Calculations on a neutral Se vacancy (site 1 of 3) in NbWSSe3 [P3m1] (24-atom cell) with rev-vdW-DF2 yield a mean radial shift ⟨Δr⟩ of the defect's first neighbours (negative if inward) of 0.148 Å and a largest displacement magnitude among host-lattice atoms of 0.371 Å. With DFT (PBEsol), we obtain for neutral Hf on the Zr site (4-fold site) in HfZr₂TiO₈ [I4̄] (24-atom simulation cell) a mean radial shift ⟨Δr⟩ of the defect's first neighbours (negative if inward) of -0.014 Å and a largest displacement magnitude among host-lattice atoms of 0.016 Å. Calculations on a neutral Te-on-Pt antisite in PtTe [R-3m] (28-atom cell) with DFT (PBEsol) yield a mean radial shift ⟨Δr⟩ of the defect's first neighbours (negative if inward) of 0.211 Å and a largest displacement magnitude among host-lattice atoms of 0.365 Å. With DFT (PBEsol), we obtain for neutral Cu on the Rh site in CuRh₂Se₄ [I4₁/amd] (28-atom simulation cell) a mean radial shift ⟨Δr⟩ of the defect's first neighbours (negative if inward) of 0.018 Å and a largest displacement magnitude among host-lattice atoms of 0.092 Å. Calculations on a neutral Cu vacancy in CuFeMn₂O₆ [R3] (40-atom simulation cell) with DFT (PBEsol) yield a mean radial shift ⟨Δr⟩ of the defect's first neighbours (negative if inward) of 0.051 Å and a largest displacement magnitude among host-lattice atoms of 0.132 Å. Calculations on a neutral W vacancy in WB [C2/c] (32-atom cell) with DFT (r2SCAN) yield a mean radial shift ⟨Δr⟩ of the defect's first neighbours (negative if inward) of -0.065 Å and a largest displacement magnitude among host-lattice atoms of 0.117 Å. With DFT (PBE), we obtain for a neutral O vacancy (site 3 of 3) in HfZr₃O₈ [Immm] (24-atom simulation cell) a mean radial shift ⟨Δr⟩ of the defect's first neighbours (negative if inward) of 0.006 Å and a largest displacement magnitude among host-lattice atoms of 0.048 Å. With DFT (r2SCAN), we obtain for a neutral Sb vacancy in GeSb₂Te₄ (GST124) [R3̄m] (28-atom simulation cell) a mean radial shift ⟨Δr⟩ of the defect's first neighbours (negative if inward) of -0.142 Å and a largest displacement magnitude among host-lattice atoms of 0.260 Å.